First-principles data

We ran HSE06 on r2SCAN geometries on magnesium replacing silicon at the carbon-core 90° Shockley partial basal dislocation in silicon carbide in No. 186 (4H polytype, Burgers vector 1/3⟨1-100⟩, line along ⟨11-20⟩, glide plane (0001), core structure: glide set, with the double-period reconstruction, one defect per 12.3 Å of line) (remark: not checked against measurements) and found that its most stable charge state (at the core, Fermi level at mid-gap) is -1 e, its most stable charge state (in the bulk, Fermi level at mid-gap) is -2 e, its transition level above the bulk valence band (0/-1, at the core) is 1.24 eV, its transition level above the bulk valence band (-1/-2, at the core) is 1.63 eV, its transition level above the bulk valence band (+1/0, in the bulk) is 0.32 eV and its transition level above the bulk valence band (0/-1, in the bulk) is 0.68 eV.